First-principles data

## ordered Na0.5Li0.5Cl [#123]
PBE+D4 results
enthalpy of mixing ΔH_mix from the Fm-3m end members LiCl and NaCl: 41.52 meV atom⁻¹